DFT results

When MgFe2Pt9 [P4/mmm] is calculated with r2SCAN, the states at Fermi level with spin-orbit coupling is 0.77 per eV per atom and the cohesive energy with spin-orbit coupling is 5.16 eV/atom.

We ran r2SCAN on Ba3Au2Al3 [Cmcm] and found that its states at Fermi level with spin-orbit coupling is 0.61 per eV per atom.

We ran r2SCAN+U on PaNi₂TeO₈ [#65] and found that its states at Fermi level with spin-orbit coupling is 0.24 per eV per atom.

When IrPdZnGa [P4mm] is calculated with r2SCAN, the states at Fermi level with spin-orbit coupling is 0.23 per eV per atom.